Calculations on a film with its surfaces parallel to the (110) planes of magnesia (MgO) (about 8 Å thick, with Cu for the outermost Mg) with PBE yield a calculated band-gap energy of 0.00 eV.
Calculations on RuPdGe2 (space group No. 31) with PBE yield a calculated band-gap energy of 0.00 eV.
Calculations on Sn2GeC3Si4 (space group Cm) with r2SCAN yield a calculated band-gap energy of 0.00 eV.
Calculations on a two-dimensional crystal of ZrAsBr (space group No. 156) (5 layers) with PBE+D3(BJ) (remark: doubtful: the gap is so narrow that the bands may be crossed or inverted) yield a calculated band-gap energy of 0.03 eV.
Calculations on the (100) surface of C11b NbSi2 (space group I4/mmm) (8.2 Å film) with PBE yield a calculated band-gap energy of 0.00 eV. In the lab, bulk NbSi2 (phase not stated) shows a band gap of 0 eV (metallic, no gap).
Calculations on a film with its surfaces parallel to the (001) planes of silicon dioxide (SiO2) (about 8 Å thick, with Sn for the outermost Si) with HSE06 yield a calculated band-gap energy of 1.62 eV.
With PBE0@PBE, we obtain for Ga3AlN4 (11-20) (space group No. 156) (4.7 Å film) a calculated band-gap energy of 3.43 eV. As measured, Al0.25Ga0.75N (alloy) has an optical gap of 4.2 eV (film, nanostructure, 10 K, approximate absorption edge, waveguide layer in GaN quantum dot heterostructure, photoluminescence excitation).
Calculations on a two-dimensional crystal of WSTe (space group No. 160) (2 layers) with PBE+D3(BJ) (remark: doubtful: the gap is so narrow that the bands may be crossed or inverted) yield a calculated band-gap energy of 0.06 eV.
With PBEsol, we obtain for the (010) surface of GaAlAs2 (space group Cm) (8.0 Å film) a calculated band-gap energy of 1.51 eV.
With GLLB-SC, we obtain for cubic boron arsenide (110) (space group No. 216) (10.1 Å film) a calculated band-gap energy of 0.85 eV. Experiment gives BAs (cubic, F-43m) a band gap of 2.1 eV (single crystal, (110) face, approximate, interior of cleaved surface, p-type, possible tip-induced band bending, scanning tunnelling spectroscopy).
Calculations on a two-dimensional crystal of MoSeTe (space group No. 186) (1 layer) with vdW-DF-C09 yield a calculated band-gap energy of 1.39 eV.
With PBE+D3(BJ), we obtain for gamma-zinc dichloride a calculated band-gap energy of 3.79 eV.